First-principles data

At the r2SCAN+D3(BJ)-ATM level, the (100) Al3V5 surface (space group I4/mmm) (7.3 Å thin film) shows a work function Φ of 4.51 eV.

According to SevenNet-l3i5 (machine-learned potential), NbSr4Sb3O14 (space group Cm) has a formation energy per atom of -2.23 eV per atom.

At the HSE03 level, the (001) surface of NiAu6Cu5 (space group Immm) (17.9 Å film) shows a work function Φ of 4.80 eV.

According to HSE06 hybrid DFT, BiTl2NaI6 (space group R3) has an a-axis lattice constant of 8.528 Å and a unit-cell edge length c of 21.51 Å.

At the r2SCAN+D3(BJ) level, the point defect V_Br[0] (site 1 of 2) in SbBrCl3 (space group P1) (30-atom cell, μ_i = μ_i(pure element)) shows a formation enthalpy of 1.14 eV.

At the r2SCAN meta-GGA level, the point defect Hf_Mo in layered hexagonal MoMgN2 (5.56% Hf doping) shows a calculated largest gap near E_F of 0.558 eV and a calculated HOMO-LUMO energy gap ΔE_HL of 0.000 eV.

According to HISS, the (010) surface of Bi3AsS3 (space group P21/m) (10.3 Å film) (remark: doubtful) has a calculated bandgap of 0.52 eV.

At the r2SCAN meta-GGA level, Cu2PS4 (space group I-42m) shows an a-axis lattice constant of 5.488 Å and a unit-cell edge length c of 9.022 Å.

At the r2SCAN meta-GGA level, the (10-10) SnZn3Y4 surface (space group R-3m) (5.8 Å thin film) shows a work function Φ of 3.38 eV.

At the rev-vdW-DF2 level, the point defect Ge_Sc[0] in Sc2La3Ge3 (space group P63/mcm) (periodic cell with 32 atoms) shows a density of states N(E) averaged over approximately E_F ± 0.4 eV of 0.858 states/eV per atom.

According to GGA-PBEsol, a neutral O vacancy in Rb2AsOF5 (space group I4mm) (36-atom cell, from the pure elements) has a formation enthalpy of 1.63 eV.

According to SevenNet-0 (machine-learned potential), a neutral Co-on-Ta antisite in TaIrCoAl (space group P4mm) (32-atom cell, from the pure elements) has a formation enthalpy of 0.40 eV.

According to PET-MAD-S 1.6 (machine-learned potential), MoTa2Ti (space group Immm) has a lowest optical phonon frequency at Γ (imaginary shown as negative) of 119.0 cm-1.

At the SevenNet-l3i5 (machine-learned potential) level, the point defect V_O[0] (site 3 of 4) in Ti2HfMgO7 (space group C2) (33-atom cell, μ_i = μ_i(pure element)) shows a formation enthalpy of 5.47 eV.

At the HISS level, the (100) Pd5Pt2Fe2 surface (space group C2/m) (8.2 Å thin film) shows a magnetic moment of 1.06 μB per atom.

At the r2SCAN meta-GGA level, a neutral Fr vacancy in FrPbF3 (space group R3c) (30-atom cell) (remark: doubtful: the moment doesn't fit the electron count, so bands are partly filled on this k-mesh) shows a net magnetic moment of the simulation cell (spin only) of 0.556 Bohr magnetons and a largest local magnetic moment (spin contribution) of 0.083 Bohr magnetons.

At the GGA-PBEsol level, ordered ZnS0.4Se0.2Te0.4 (space group Cm) shows an average volume per atom of 23.0 Å3/atom.

At the HSE06 hybrid DFT level, the (11-20) In2AgSr surface (space group R-3m) (7.0 Å thin film) shows a work function Φ of 3.56 eV.

According to r2SCAN meta-GGA, the point defect Zn_Ta in rhombohedral double perovskite TaBiBa2O6 (site fraction 1/4) (remark: doubtful) has a net magnetic moment of the simulation cell (spin only) of 0.333 Bohr magnetons and a largest local magnetic moment (spin contribution) of 0.034 Bohr magnetons.

According to WC, the point defect Al_Sb[0] (site 2 of 2) in ordered AlP0.25As0.25Sb0.5 (space group R3m) (periodic cell with 32 atoms) has a calculated HOMO-LUMO energy gap ΔE_HL of 0.000 eV.

According to AM05, Al6As5Se (space group C2/m) (remark: doubtful: it includes the strain energy of another functional's geometry) has a formation energy per atom of -0.28 eV per atom.

At the r2SCAN meta-GGA level, Mo2LaRbO8 (space group P4/nnc) shows an a-axis lattice constant of 6.376 Å and a unit-cell edge length c of 9.696 Å.

According to r2SCAN meta-GGA, the point defect V_Sb[0] (5-fold site) in SnPd4Sr2Sb3 (space group P-4m2) (periodic cell with 30 atoms) has a density of states N(E) averaged over approximately E_F ± 0.4 eV of 0.438 states/eV per atom.

According to GGA-PBEsol, Bi substituting for Se (site 1 of 3) in a sheet of Hf2PtS3Se3 (1 in 9) (remark: doubtful) has a work function Φ of 4.82 eV.

According to r2SCAN+D4, the point defect F_O (site 2 of 4) in copper selenate (space group P-1) (site fraction 1/24) has a net magnetic moment of the simulation cell (spin only) of 5 Bohr magnetons and a largest local magnetic moment (spin contribution) of 0.699 Bohr magnetons.

At the HSE06 hybrid DFT level, the point defect Zn_Cu in CuAgF6 (space group R-3) (site fraction 1/4) shows a calculated largest gap near E_F of 1.140 eV, a calculated HOMO-LUMO energy gap ΔE_HL of 0.000 eV, a net magnetic moment of the simulation cell (spin only) of 1 Bohr magnetons and a largest local magnetic moment (spin contribution) of 1.244 Bohr magnetons.

At the r2SCAN meta-GGA level, GaIn8Ca2 (space group Cmmm) shows an a-axis lattice constant of 6.729 Å, a unit cell dimension b of 6.770 Å and a unit-cell edge length c of 12.47 Å.

According to PBEsol+D3(BJ), the point defect Cu_Ga in Al5Ga (space group P-6m2) (site fraction 1/4) (remark: doubtful) has a density of states N(E) averaged over approximately E_F ± 0.4 eV of 0.362 states/eV per atom.

According to GGA-PBEsol, the (010) ZnRu2La6 surface (space group C2/m) (7.8 Å thin film) has a density of states N(E) averaged over approximately E_F ± 0.2 eV of 1.116 states/eV per atom.

At the HSE06 hybrid DFT level, the (10-10) Bi2SnZr6 surface (space group P-62m) (6.7 Å thin film) (remark: doubtful: it includes the strain energy of another functional's geometry) shows a surface formation energy of 1.42 J/m².

At the r2SCAN meta-GGA level, the (110) Ni5Cr surface (space group P4/mmm) (8.6 Å thin film) shows an average nearest-neighbor distance of 2.434 Å, a film thickness (nucleus to nucleus) of 7.938 Å and a shortest interatomic distance of 2.408 Å.

According to GGA-PBEsol, AgPdSc (space group Cmcm) has an average volume per atom of 17.0 Å3/atom.